Compound; Case; Theory; Remark; Quadrupole coupling C_Q of ⁶⁷Zn [MHz]
melt-quenched amorphous InGaZnO4 (quench rate 3 K/ps); "Zn atom (bonded to 4 O; 2.82 Å from the defect) at an O vacancy (charge 0; the missing O was bonded to 1 In, 1 Ga and 2 Zn; nearest metals Ga at 1.7 Å, Zn at 1.7 Å, In at 2.6 Å, Zn at 2.8 Å and Ga at 3.7 Å)"; HSE06 on r2SCAN geometries; "such values missed their lab check; a learned potential made the glass"; 34.6